Computed values

With HSE06 on r2SCAN geometries, we obtain for a Ga atom (bonded to 4 O at 1.80 to 1.88 Å) in a-InGaZnO4 (low density, 5.53 g/cc) (pristine structure from quench run 1) (remark: such values missed their lab check; a learned potential made the glass) a NQCC C_Q for Ga-71 of -10.9 MHz.